The reaction HF(g) → F(surface) + 1/2 H2(g) on TiN(111), with a full layer of O in the places of the next N, after adsorbing 9.7 F per nm² (0.93 nm^2 surface supercell) was studied in rev-vdW-DF2//r2SCAN+rVV10 (remark: not checked against measurements; a rebuilt layer, which a real surface needn't reach), where its average reaction energy from zero to this coverage equals -0.76 eV.
Within rev-vdW-DF2//r2SCAN+rVV10, the reaction HCl(g) → HCl(surface, split or whole) on HCl-adsorbed Si(100) (θ = 1.7 HCl/nm², clean starting surface: p(2×2), buckled dimers) (1.18 nm^2 surface supercell) (remark: r2SCAN+rVV10 missed its lab check on metals) is found to have an average reaction energy from zero to this coverage of -2.69 eV and a mean ΔE_rxn from 0.8 nm⁻² up to this coverage of -2.73 eV.
Within rev-vdW-DF2//r2SCAN+rVV10, the reaction O(g) → O(surface) on initially unpassivated copper (100) surface with oxygen adsorbed to an areal density of 7.9 atoms/nm² (1.01 nm^2 surface supercell) (remark: r2SCAN+rVV10 missed its lab check) is found to have an average reaction energy from zero to this coverage of -4.89 eV.
The reaction 1/2 H2(g) → H(surface) on initially bare Al(100), after adsorbing 0.8 H per nm² (1.27 nm² cell) was studied in RPBE//r2SCAN+rVV10 (remark: r2SCAN+rVV10 missed its lab check), where its average reaction energy from zero to this coverage equals 0.21 eV.
Within HSE06//r2SCAN+rVV10, the reaction O(surface) + 2 HF(g) → 2 F(surface) + H2O(g) on (101)-oriented α-cristobalite SiO2 whose surface, originally holding 4.9 F/nm², has lost 1.8 O/nm² and gained 2 F for every O lost (1.63 nm^2 surface supercell) (remark: not checked against measurements) is found to have an average reaction energy from zero to this coverage of -0.59 eV and a mean ΔE_rxn from 1.2 nm⁻² up to this coverage of -0.36 eV.
Within r2SCAN+rVV10, the reaction O(surface) + Br2(g) → 2 Br(surface) + 1/2 O2(g) on initially bare monoclinic HfO2(-111), after replacing 6.9 O per nm² by 2 Br each (1.31 nm² cell) (remark: not checked against measurements; a rebuilt layer, which a real surface needn't reach) is found to have an average reaction energy from zero to this coverage of 0.81 eV.
The reaction HF(g) → HF(surface, split or whole) on HF-treated amorphous Al2O3 (bare before treatment, 9.9 HF/nm² adsorbed) (1.11 nm^2 surface supercell) was studied in RPBE//r2SCAN+rVV10 (remark: not checked against measurements; a rebuilt layer, which a real surface needn't reach; one patch of a glass that a learned potential made; the slab may be too thin), where its average reaction energy from zero to this coverage equals -1.10 eV and its mean ΔE_rxn from 7.2 nm⁻² up to this coverage equals -0.97 eV.
The reaction O(surface) + 2 HBr(g) → 2 Br(surface) + H2O(g) on initially bare anatase TiO2(101), after replacing 0.9 O per nm² by 2 Br each (1.16 nm² cell) was studied in HSE06//r2SCAN+rVV10 (remark: not checked against measurements), where its average reaction energy from zero to this coverage equals -0.74 eV.